First-principles data

Formula	Space group	Case	Functional	Result
tantalum vanadium selenide (TaVSe5)	I4mm	at a pressure of 3 GPa	PBEsol	density of states within about 0.2 eV of the Fermi energy 0.621 states/eV per atom
tin titanium carbide (SnTiC2)	R-3m	-	PBEsol	density of states within about 0.2 eV of the Fermi energy 0.214 states/eV per atom; Fermi-surface average of vF 5.132 10⁵ m/s